According to r2SCAN shifted to the HSE06 gap, trigonal Ag₂NiTi₂Se₆ (P3̄1m, #162) has a refractive index at long wavelengths of 4.13, an electronic permittivity of 17.1, a refractive index at 589 nm of 3.54, a birefringence at long wavelengths of 0.739, a birefringence at 589 nm of 0.046 and an onset of direct absorption at 1 per μm of 1.07 eV.
According to r²SCAN, trigonal BaLaPd₂Ga₂ (P3̄m1, #164) has a field gradient Vzz (Ba) of -11.7 ×10²¹ V/m², a field gradient's asymmetry (Ba) of 0.00, a quadrupole coupling size (Ba) of 66.8 MHz, a highest NQR line (Ba) of 33.4 MHz, a field gradient Vzz (La) of -5.49 ×10²¹ V/m² and a field gradient's asymmetry (La) of 0.00.
At the r2SCAN+rVV10 level, trigonal Pb₂Bi₂Te₅ (P3̄m1, #164) shows an absorption of a small sphere in water (400 to 700 nm) of 9.0 μm²/μm³ and an absorption of a small sphere in water (700 to 1350 nm) of 3.1 μm²/μm³.
At the r2SCAN+U+rVV10 shifted to the HSE06 gap level, tetragonal K₂NiCl₅ (I4mm, #107) shows a calculated onset above band gap of 0.07 eV, an onset of direct absorption at 10 per μm of 1.52 eV, a direct absorption at 589 nm of 21 per μm and an efficiency of an ideal solar cell 0.5 μm thick by direct absorption of 30.7 %.
At the r2SCAN+rVV10 level, Rb2ThI4Cl2 (C2/m) shows an electron mass (along b) of 1.1 m_e, an electron mass (at 17° from [10−1]) of 2.0 m_e and an electron mass (at 21° from [101]) of 12 m_e.
At the r²SCAN level, tetragonal Sc₄NiRh₃ (P4/mmm, #123) shows a shear modulus of 53.2 GPa, a Young's modulus of 142 GPa, a Poisson ratio of 0.33, a density of 6.96 g/cm³, a hydrostatic bulk modulus of 140 GPa and a universal anisotropy index of 0.22.
According to r2SCAN + spin-orbit coupling, Cd3TeO6 (P21/c) has a valence spin splitting of 0.00 meV, a valence spin splitting coefficient α of 0.00 eV Å, a conduction spin splitting of 0.00 meV and a conduction spin splitting coefficient α of 0.00 eV Å.
According to r2SCAN+U, monoclinic CaLa₂FeO₆ (C2/m, #12) has an elastic constant (C46) of -0.6 GPa.
At the HSE06 level, orthorhombic BaCaF₅ (Pmmm, #47) shows a calculated band gap of 0.00 eV.
According to HSE06, La2GeSe (Pmmn) has a calculated band gap of 0.00 eV.
According to r²SCAN, tetragonal NbCo₂Pt (P4/mmm, #123) has a log moment slope with log volume of 2.62 and a hydrostatic bulk modulus of 243 GPa.
According to r²SCAN, tetragonal Sc₂AuGa (P4/mmm, #123) has a states at Fermi level with spin-orbit coupling of 0.51 per eV per atom.
According to r²SCAN, orthorhombic NaH₂PO₄·2H₂O (P2₁2₁2₁, #19) has an energy above hull of 0.0 meV/atom, a cohesive energy of 4.08 eV/atom and a density of 1.96 g/cm³. When it is measured, the density is 1.91 g/cm³ (given as specific gravity).
At the r²SCAN level, orthorhombic ZrCu₃ (Pmmn, #59) shows an absorption of a small sphere in water (400 to 700 nm) of 16 μm²/μm³ and an absorption of a small sphere in water (700 to 1350 nm) of 5.6 μm²/μm³.
According to r2SCAN+U, monoclinic BaCo₂Sn₂O₇ (C2/m, #12) has an elastic constant (C44) of 81.1 GPa, an elastic constant (C55) of 81.3 GPa, an elastic constant (C66) of 74.9 GPa, an elastic constant (C15) of -0.1 GPa, an elastic constant (C25) of 0.3 GPa and an elastic constant (C35) of -1.5 GPa.
According to r2SCAN+rVV10, orthorhombic BaGdAgSe₂S (Cmcm, #63) has a mean Bader basin volume (Ag) of 19.7 Å³, a mean Bader basin volume (Ba) of 26.5 Å³, a mean Bader basin volume (Gd) of 17.0 Å³, a mean Bader basin volume (Se) of 33.0 Å³ and a mean Bader basin volume (S) of 26.1 Å³.
According to r²SCAN, tetragonal V₂Cr₃ (I4/mmm, #139) has a mean interband ε2 from 800 to 2500 nm of 24.
At the r²SCAN level, tetragonal MnNi₁₅Sb₄ (P4/mmm, #123) shows a states at the Fermi level of 0.69 per eV per atom.
At the r²SCAN level, La3Pd2PtIn3 (P-62m) shows a colour CIELAB (L*) of 77, a colour CIELAB (a*) of -4, a colour CIELAB (b*) of 6 and a colour CIELAB (C*) of 7.
According to r2SCAN+rVV10, tetragonal Cs₃Rb(O₂)₄ (I4̄2m, #121) has a magnetic moment of 0.00 μB/atom.
According to r2SCAN shifted to the HSE06 gap + spin-orbit coupling, rhombohedral K₂ThW₃O₁₂ (R3̄m, #166) has a refractive index at 589 nm (across c) of 2.15 and a refractive index at 589 nm (along c) of 2.18.
According to r2SCAN+U+rVV10, trigonal KBaCrCl₆ (P3̄1c, #163) has a magnetic moment of 0.33 μB/atom.
At the r2SCAN + spin-orbit coupling level, rhombohedral LiVF₃ (R3c, #161) shows an orbital moments (spins along c, V) of -0.026 μB and an orbital moments (spins along a, V) of -0.025 μB.
At the r2SCAN+rVV10 shifted to the HSE06 gap level, monoclinic AuPuBr₄ (C2/c, #15) shows an onset of direct absorption at 1 per μm of 3.27 eV, a calculated onset above band gap of 0.17 eV, an onset of direct absorption at 10 per μm of 4.96 eV, a direct absorption at 589 nm of 0.00 per μm and an efficiency of an ideal solar cell 0.5 μm thick by direct absorption of 2.1 %.